Calculated properties

Formula & Space group & Theory & Result \\
\hline
AlBCu$_2$S$_4$ & #82 & r²SCAN & κ$_L$ along the highest-κ direction at room temperature (r2SCAN, BTE) 8.03 W/(m·K) \\
B-phase O$_2$V & - & r²SCAN+U & elastic shear modulus 63 GPa; Young's modulus 169 GPa \\